Computed values

formula  symmetry  system  functional  result
In7AlPAs7  Pmm2  neutral As vacancy (site 2 of 7), 32-site supercell, all Δμ = 0 relative to the elemental phases  DFT (PBEsol)  ΔEf 2.07 eV
Mg14ZnGa  P-6m2  neutral antisite Zn on the Mg sublattice (next to 1 Ga, 10 Mg and 1 Zn), 48-atom supercell  DFT (r2SCAN)  near-Fermi-level density of states (DOS, window half-width ≈ 0.4 eV) 0.342 states/eV per atom